First-principles data

## tin disulfide (SnS2) (space group Fd-3m), Sb_{Sn} center
the study of a defect in HSE06 (with r²SCAN's lattice and size correction) results
EC − ED (HSE06): 0.61 eV
HSE06 acceptor ionisation energy of the defect, measured from the top of the valence band: 1.75 eV
deepest defect transition level measured from the nearer of the VBM and CBM (HSE06): 0.61 eV

## zirconium nitride fluoride (ZrNF) (space group P21/c)
r2SCAN results
rigidity modulus: 66 GPa
E: 173 GPa